| crystal | system | method | remark | In 3d5/2 binding energy shift relative to the substrate peak [eV] |
|---|---|---|---|---|
| am-InGaZnO₄ with a surface OH concentration of 6.9 per nm² | In atom (bonded to 3 Cl, and to 2 O of the surface) of intact adsorbed InCl3, coverage 0.86 per nm² | HSE06 ΔSCF on r2SCAN+rVV10 geometries | its lab check passed, but had no case like this; one small patch, and a learned potential made the glass; the surface is metastable, as it has a lower form; partly dissociated, with a bond stretched by over 18%; a bond of the surface opens | 1.35 |